Simulation summary

reaction SiOH* → OH* + Si* on Si-terminated tetragonal MoSi2(112) by optB88-vdW//rev-vdW-DF2 (remark: not checked against measurements; the surface itself rearranges) -> reaction energy (each species adsorbed separately) -0.58 eV
vacuum-separated HfO2 (001) slab containing 6 cation planes and constructed from the non-centrosymmetric orthorhombic structure (space group Pca2_1), polar axis: c, biaxial strain: -3%, adsorbates per 25 Å² cell: 1 OH⁻ (positive face) + 1 H⁺ (negative face) by r²SCAN+rVV10 (remark: not checked against measurements) -> polar displacement in the film's middle as a share of the bulk's (along the bulk's direction) 103 %, polar displacement of the cations relative to the anions in the film's middle (in-plane magnitude) 0.009 Å, polar displacement of the cations relative to the anions in the film's middle (toward the positive face) 0.314 Å
regular Si-Si bond near the interface of SiO2 on relaxed Si0.25Ge0.75(001), 0.7 Å into the Si0.25Ge0.75 from interface 2, total charge 0, reaction: Si-Si + H2 → Si-H + H-Si by HISS + transition-state theory with a kT/h prefactor (remark: one path at one site in one model; a route with other bond changes is lower; not checked against measurements) -> log10 of the zero-point-corrected forward rate per second (at 125 °C) -9.4, log10 of the zero-point-corrected forward rate per second (at 400 °C) -0.1, log10 of the zero-point-corrected reverse rate per second (at 125 °C) -14.2, log10 of the zero-point-corrected reverse rate per second (at 400 °C) -2.9
P42/nmc-phase HfO2 whose cation sites are 6.25% Y and whose O sites are 1.56% vacant, the vacancies compensating the dopant, ε_xx = ε_yy = +2% referred to the polar phase's (111) plane, this phase's own lowest-energy orientation, one SQS realization, Hf30Y2O63 by r²SCAN+rVV10 (remark: the tetragonal cell is distorted, and is tetragonal only on average) -> density 10.057 g/cm³, effective polar phonon frequency 257 cm-1
Zr3Cu4Si6 (No. 139), r2SCAN-relaxed structure by PBEsol + Boltzmann transport with a constant relaxation time (remark: the same calculation in r2SCAN missed its lab check on Hall coefficients for a constant mean free path; so anisotropic that a polycrystal's value can lie far from the mean) -> ordinary weak-field Hall coefficient at 295 K (negative if electron-like) (field along a) 2.83 ×10⁻¹⁰ m³/C, ordinary weak-field Hall coefficient at 295 K (negative if electron-like) (field along c) 1.79 ×10⁻¹⁰ m³/C, ordinary weak-field Hall coefficient at 295 K (negative if electron-like) (averaged over directions) 2.48 ×10⁻¹⁰ m³/C
amorphous SiO2 with 4.1 OH/nm², reaction [C7H18NO2Si]* + Ru(tmm)(CO)3 → [C7H18NO2Si]Ru(tmm)(CO)2* + CO (Ru(tmm)(CO)3 = tricarbonyl(trimethylenemethane)ruthenium) at a full inhibitor layer of (3-aminopropyl)triethoxysilane (bound by APTES + H* → SiC7H18NO2* + C2H6O; 1.4 per nm²), less one molecule per cell,, A = 1.45 nm² per cell by r²SCAN+rVV10 (remark: an unconfirmed saddle; one patch of a glass that a learned potential made; the slab has a lower form) -> Bader charge of the reacting N atom at the transition state -1.07 e, Bader charge of the reacting Ru atom at the transition state 0.89 e, Bader charge of the reacting C atom at the transition state 1.08 e
In-Zn-O in the amorphous phase (In:Zn at. ratio 1:5), O atom (bonded to 1 In and 3 Zn; 3.31 Å from the defect) at an O vacancy holding two H (charge +2; as one H on metal and a hydroxyl; the missing O was bonded to 3 In; nearest metals In at 2.1 Å, In at 2.2 Å, In at 2.9 Å, Zn at 3.5 Å and In at 3.6 Å) by DFT-r2SCAN (remark: not checked against measurements; a learned potential made the glass; without the cell's charged background, about 0.2 eV higher per unit of positive charge; with the core hole its sign may differ) -> initial-state O 1s binding-energy shift (relative to its element's mean in the defect-free film) 0.22 eV, initial-state O 1s binding-energy shift (relative to the same atom without the defect) -0.09 eV
gaseous titanium tetrabromide (TiBr4), Ti atom (bonded to 4 Br), isolated molecule by RPBE ΔSCF on r²SCAN+rVV10 geometries (remark: its calibration, in a metal, may not carry over; less sure for a transition metal in a compound) -> core-level Ti 2p3/2 binding energy (from the vacuum level, calibrated to one measured line) 463.74 eV
gaseous PtS, name: platinum monosulfide by CCSD(T)//ωB97X-D3(BJ) (remark: not checked against measurements; includes a large, rough spin-orbit shift) -> vertical electron affinity 2.16 eV, adiabatic electron affinity 2.19 eV, anion vertical detachment energy 2.23 eV
InAs (F-43m) with Ge on 1.56% of the In sites (2.8×10²⁰ cm⁻³), periodic array of neutral dopants, at the undoped r2SCAN+rVV10 lattice, no spin-orbit coupling by DFT-r2SCAN (remark: the same calculation in HSE06 missed its lab check) -> theoretical change in the band gap (undoped host with as many electrons in jellium) -0.004 eV
gas-phase dissociation Zr(NMe2)4 → Zr(NMe2)3 + NMe2 by PBE0-D3(BJ)//ωB97X-D3(BJ) (remark: not checked against measurements) -> bond dissociation energy at 0 K 3.64 eV
interstitial O in a non-crystalline In-Ga-Zn mixed oxide (In:Ga:Zn = 1:1:2 by moles of metal), at a site where it rests at charge 0 as a peroxide ion, with O bonded to Ga at 1.97 Å, Ga at 2.05 Å, and O bonded to Ga at 1.92 Å, Zn at 1.95 Å, Fermi level at the conduction band minimum, against ½O2 by DD-PBE0 (remark: a learned potential made the glass; not checked against measurements, and a related check on crystals missed; a single hole may be bound too weakly; one site in one model; includes a lasting rearrangement of the glass) -> formation energy (charge -1) 0.05 eV
bare Ta(110), ordered monolayer of the phosphonic acid C12H27O3P (R-PO(OH)2 → RPO3* + H2, R = dodecyl), 4.35 molecules per nm², 1 per cell by r²SCAN+rVV10 on rev-vdW-DF2 geometries (remark: this kind of calculation missed its lab check; such changes were mostly too negative) -> change in work function on coating -2.36 eV
H_i near the interfaces of HfO2 with a SiO2 interlayer on Si(001), 0.7 Å on the Si side of interface 1, the top Si(001) face under SiO2, coordinated by 2 Si at charge +1 and by 1 Si at charge -1 by DFT-HSE06 (remark: one site in one model; this method missed its lab check) -> effective correlation energy U (charge 0) -0.01 eV
Al3Zr (No. 221), Al self-interstitial (Al_i), non-split, open-site interstitial, lowest E_f of those found by PBEsol + dilute-defect thermodynamics (remark: not checked against measurements) -> effective (Arrhenius) formation energy at 300 °C (stoichiometric crystal) 3.60 eV, effective (Arrhenius) formation energy at 300 °C (0.2 at.% excess Al) 3.34 eV, effective (Arrhenius) formation energy at 300 °C (0.2 at.% excess Zr) 3.81 eV
gas-phase dissociative electron attachment e⁻ + YCl2(OEt) → YCl(OEt)⁻ + Cl by PBE0-D3(BJ)//ωB97X-D3(BJ) (remark: not checked against measurements) -> thermochemical threshold energy at 0 K 4.22 eV